First-principles data

crystal & space group & case & functional & density of states N(E) averaged over approximately E_F ± 0.2 eV [states/eV per atom] \\
\hline
V4AgGaC2 & P-6m2 & (11-20) surface, 7.2 Å film & r2SCAN+D3(BJ)-ATM & 0.733 \\